Computed values

Within rVV10, SrTeSO6 (space group R3, no. 146) (remark: doubtful: the cell and its end members may not have kept one structure) is found to have a mixing enthalpy with respect to R3 SrS2O6 and R3 SrTe2O6 of 225.8 meV/atom.